| crystal | space group | functional | result |
|---|---|---|---|
| LiTaMo2O6 | R3 | r2SCAN+U | maximum sphere-projected spin moment 1.75 μ_B |
| FeCo5Pt6 | Immm | DFT (r2SCAN) | ρλ product along the least favorable axis 10.8 ×10⁻¹⁶ Ω m²; current spin polarisation P 66 % |
| CsCuScF6 | Imma | DFT (r2SCAN) | density of states effective mass for electrons 11 mₑ; conduction band effective density of states Nc at 300 K 9.2e+20 per cm³; energy difference from the first conduction band to the next with the same spin 3.18 eV; hole effective mass mp* 8.4 mₑ; hole DOS mass mdh 10 mₑ; effective density of states in the valence band at 300 K 8.3e+20 per cm³ |
| CaRu4B4 | P42/nmc | DFT (r2SCAN) | unscreened Drude plasma energy 3.41 eV; lowest unscreened intraband plasma energy over electric-field directions 3.00 eV; lowest plasmon energy 21.53 eV; −ε′/ε″ (633 nm) 0.09; αs (opaque sample) 42 %; visible light transmittance of a 10 nm film 22 % |